First-principles data

Task: estimate the DFT-r2SCAN result for tetragonal Y2IrAl8 (P4/mmm).
Answer: imaginary part of the interband dielectric function at 0.5 eV 28, imaginary part of the interband dielectric function at 0.75 eV 24, imaginary part of the interband dielectric function at 1 eV 20, imaginary part of the interband dielectric function at 1.25 eV 32, imaginary part of the interband dielectric function at 1.5 eV 25 and imaginary part of the interband dielectric function at 2 eV 23